We ran r²SCAN on Al on the Si site at the Σ3 (112)[1-10] symmetric tilt GB in CaF₂-type CoSi2 (areal solute density 0.96 atoms/nm²) and found that its minimum Al-Co internuclear distance is 2.34 Å, its minimum Al-Si internuclear distance is 2.49 Å, its QTAIM (Bader) atomic charge of the Al solute is 2.19 e and its solute-induced expansion normal to the boundary (relative to the clean boundary) is 0.01 Å.